{"formula": "monoclinic CsY₁₆Ni₁₄Bi₁₄Te₄", "sg": "Pm", "xc": "r²SCAN+rVV10", "volume [Å³ per atom]": 25.4}